Computed values

| Compound | Space group | Case | Method | Remark | Result |
|---|---|---|---|---|---|
| bare, unpassivated (-111) surface of the monoclinic polymorph of ZrO<sub>2</sub> | - | surface Zr atom (bonded to 6 O, and to F of the adsorbate; 1.3 Å below the adsorbate-free surface's top heavy atom; one of 2 alike) beside reacted SiF4 (split into F3Si (on O and Zr) and F (on Zr)), coverage 0.75 per nm² | r2SCAN ΔSCF on r2SCAN+rVV10 geometries | its lab check passed, but had no case like this; its calibration, in a metal, may not carry over; other products may be lower; less sure for a transition metal in a compound | core-level Zr 3d5/2 binding energy (from the vacuum level of the adsorbate-free surface, calibrated to one measured line) 186.86 eV |
| gaseous BMe(NH2) | - | name: amido(methyl)boron | ωB97M-V//ωB97X-D3(BJ) | - | change in the cation's energy on relaxing from the neutral's geometry -1.34 eV |
| gas-phase dissociative electron attachment e⁻ + Zn(OSiMe3) → Zn + OSiMe3⁻ | - | - | PBE0-D3(BJ)//ωB97X-D3(BJ) | not checked against measurements | thermochemical threshold energy at 0 K -0.80 eV |
| the reaction CHCHCHCHC* → CCHCHCHC* + H* on Al-terminated γ-TiAl(110) | - | - | rev-vdW-DF2 | - | C-H distance in the transition state (breaking bond) 1.58 Å; magnitude of the transition state's imaginary frequency (rigid slab) 937 cm-1; net Bader charge on the adsorbate in the transition state -3.86 e; zero-point correction to the forward barrier -0.14 eV |
| gaseous CrOBr⁺ | - | triplet, cation of: bromooxochromium | ωB97X-D3(BJ) | a ground state's spin is unsure | zero-point energy 0.108 eV |
| HfN | Fm-3m | Al diffusion via vacancies, on N's site, paired with a vacancy of N | PBEsol on r2SCAN geometries | not checked against measurements; activation energies built on it missed their lab check | migration barrier (in all three dimensions) 2.87 eV; top of the highest hop in which the guest moves (above the lowest guest-vacancy pair) 2.87 eV |
| surface reaction CH<sub>3</sub>Cl_ads → CH<sub>3</sub>_ads + Cl_ads on single-crystal Mo(111) | - | - | harmonic transition-state theory on RPBE//rev-vdW-DF2 | - | log10 of the forward rate constant in s⁻¹ (200 °C) 6.4; log10 of the forward rate constant in s⁻¹ (300 °C) 7.4; log10 of the forward rate constant in s⁻¹ (400 °C) 8.1; log10 of the backward rate constant in s⁻¹ (300 °C, per site at unit coverages) -10.3; log10 of the reaction probability per collision from the gas (300 °C) -6.7 |
| aqueous reaction of HF with Si(OH)<sub>3</sub>-OB(OH)<sub>2</sub> (a model cluster for borosilicate glass) that breaks the Si–O bond | - | 3 further explicit waters, etchant at 1 mol/L, associative path | ωB97M-V/SMD//B3LYP-D4 | this method missed its lab check | gas-phase electronic part of the Gibbs energy barrier at 25 °C -12.1 kJ/mol; continuum solvation part of the Gibbs energy barrier at 25 °C 2.7 kJ/mol; zero-point part of the Gibbs energy barrier at 25 °C 15.6 kJ/mol; thermal enthalpy part of the Gibbs energy barrier at 25 °C -5.1 kJ/mol; entropic (-TΔS) part of the Gibbs energy barrier at 25 °C 62.2 kJ/mol |
| the gas-phase reaction SnH3(iPr) → SnH2 + C3H8 | - | - | PBE0-D3(BJ) | - | magnitude of the transition state's imaginary frequency 1026 cm-1; Sn-H distance in the transition state (breaking bond) 1.693 Å; Sn-C distance in the transition state (breaking bond) 2.539 Å; C-H distance in the transition state (forming bond) 1.862 Å |
| Si:HfO<sub>2</sub> in the antipolar Pbca phase, 6.25 cation% Si | - | clamped to the polar phase's (111) plane at 0% biaxial strain, in its own lowest orientation, one quasi-random Hf30Si2O64 cell | LDA | not checked against measurements | shortest edge of the pseudocubic cell 4.944 Å; middle edge of the pseudocubic cell 4.985 Å; longest edge of the pseudocubic cell 5.156 Å |
| splitting of C<sub>2</sub>H<sub>4</sub>* into 2 CH<sub>2</sub>* on the IrSi(011) slab terminated by Si atoms (axes ordered b < a < c) | - | - | optB88-vdW//rev-vdW-DF2 | not checked against measurements | reaction energy (each species adsorbed separately) 0.39 eV |
| aqueous cleavage of the Si-O bond of SiH2(OH)-OSiH3 (a cluster model of hydrogen silsesquioxane) by acid hydrolysis with H3O⁺ | - | 3 further explicit waters, etchant at 1 mol/L, associative path | DLPNO-CCSD(T)/CBS//B3LYP-D4 plus ωB97M-V/SMD solvation | this method missed its lab check; in ωB97M-V/SMD it lies below a neighboring minimum, so is no barrier from that side; probably too high, as the hydronium must stay beside the bond | Gibbs energy of the first transition state relative to the separated reactants (Si-O forms and H transfer, 25 °C) 84.0 kJ/mol; Gibbs energy of the second transition state relative to the separated reactants (Si-O breaks and H transfer, 25 °C) 82.9 kJ/mol |
| InGaZnO<sub>4</sub> quenched into the amorphous state at 3 K ps⁻¹ | - | O atom (bonded to 1 In, 1 Ga and 2 Zn; 2.84 Å from the defect) at an O vacancy holding one H (charge +1; as H on metal; the missing O was bonded to 3 In and 1 Zn; nearest metals In at 2.1 Å, In at 2.1 Å, In at 2.5 Å, Zn at 2.7 Å and Ga at 3.1 Å) | HSE06 on r2SCAN geometries | such values missed their lab check; a learned potential made the glass; the sign means little, as η is near 1 | quadrupole coupling C_Q of ¹⁷O 2.51 MHz |
| single Ti atom on freestanding 1T-TiS<sub>2</sub> monolayer with two S vacancies at nearest sites on opposite faces | - | - | rev-vdW-DF2 on r2SCAN+rVV10 geometries | not checked against measurements; the empty opening is metastable | barrier to pass through the sheet from its deepest site 0.97 eV |
| reaction Pt(cyclo[CCHCHCHCH])(CH3)3* → Pt(CH3)3* + cyclo[CCHCHCHCH]* on Si-terminated PtSi(011) (axes b < a < c) | - | - | harmonic transition-state theory on optB88-vdW//rev-vdW-DF2 | the same calculation in rev-vdW-DF2 missed its lab check on barriers | log10 of the forward rate constant in s⁻¹ (200 °C) 5.8; log10 of the forward rate constant in s⁻¹ (300 °C) 7.2; log10 of the forward rate constant in s⁻¹ (400 °C) 8.1; log10 of the backward rate constant in s⁻¹ (300 °C, per site at unit coverages) 1.8 |
| one W atom on free-standing monolayer 1H-WS2 with a vacancy of one W and three of its S neighbours (cut from the upper face) | - | at the transition state for passing through | r2SCAN+rVV10 | the top is a crossing of two electronic states | height above the sheet's mid-plane 0.07 Å; Bader charge of W 1.11 e; shortest W-S distance 2.36 Å; shortest W-W distance 2.77 Å; deformation energy of the sheet 2.11 eV |